At the rev-vdW-DF2 level, NbI5* → NbI4* + I* on NbSi2(10-12), Si-terminated, 6.5 CH3 nm⁻² precoverage (1.53 nm² cell) (remark: this method missed its lab check on clean surfaces' barriers; the barrier may be far too high, as the path may not begin at the reactant's lowest pose; the surface itself rearranges; the layer rearranges into a higher form than its reference, and a lower one may exist; may include a further rebuilding of the surface) shows an energy of the transition state relative to the gas-phase reactant of 0.81 eV.
According to RPBE//rev-vdW-DF2, the reaction AlH3(N(CH3)3)* → AlH3* + N(CH3)3* on Ir(111) precovered with 3.1 acac per nm² (1.61 nm² cell, acac: acetylacetonate) (remark: the layer has a lower arrangement that the search missed; the barrier may be far too high, as the path may not begin at the reactant's lowest pose; the layer rearranges into a higher form than its reference, and a lower one may exist; the search may have missed a lower arrangement of the layer; only an estimate, as no saddle converged; the clean surface's cell may differ in width; the clean surface's value is doubtful) has an energy of the transition state less that on the clean surface, both relative to the gas of 1.05 eV.
According to DFT (r2SCAN), a Bi atom occupying an Y lattice site (Bi_{Y}) in cubic Y2O3 (on the Y site with 6 O neighbours at a mean 2.28 Å, net spin 0 μB at charge 0 and 1 μB at charge -1) (remark: one charge is never the lowest (negative U); such barriers missed their lab check, and real ones can be far lower) has a classical capture barrier from the configuration-coordinate curves (electron capture at charge 0) of 0.05 eV and a Marcus capture barrier (electron capture at charge 0) of 0.05 eV.
According to DD-r2SCAN, a N atom occupying an O lattice site paired with a N atom occupying an O lattice site (N_{O}–N_{O}) in baddeleyite-type HfO2 (on the O site with 4 Hf neighbours at a mean 2.20 Å and the O site with 4 Hf neighbours at a mean 2.20 Å, net spin 0 μB at charge 0 and 1 μB at charge -1, in a metastable form at charge 0) (remark: one charge is never the lowest (negative U); a lower electronic state was found; the carrier changes its orbital on the way; from an extrapolated curve; such barriers missed their lab check, and real ones can be far lower) has a classical capture barrier from the configuration-coordinate curves (electron capture at charge 0) of 0.00 eV.